Simulation summary

Task: estimate the r²SCAN result for NbW3 in Immm.
Answer: E_f -0.06 eV atom⁻¹

Q: What does optB86b-vdW give for CdHgOTe in P-4 (2 + 2 superlattice) (remark: doubtful: it includes the strain energy of another functional's geometry)?
A: The E_f is -0.41 eV atom⁻¹.

Task: estimate the OFR2 result for Al3CuSc2 in P3m1.
Answer: E_f -0.44 eV atom⁻¹

Task: estimate the PBEsol result for NiPt2PdGe2 in P3m1.
Answer: E_f -0.39 eV atom⁻¹

Task: estimate the r²SCAN result for AlNiMg2 in P6_3/mmc.
Answer: E_f -0.22 eV atom⁻¹

Q: What does r²SCAN+rVV10 give for BaNiS3 in P63/mmc?
A: The E_f is -1.21 eV atom⁻¹.

Q: What does WC give for V4Mo in I4/m (remark: doubtful: it includes the strain energy of another functional's geometry)?
A: The E_f is -0.06 eV atom⁻¹.

Task: estimate the r²SCAN result for Ni4MoV in Pmmn (SL with (m, n) = (2, 2)).
Answer: E_f -0.14 eV atom⁻¹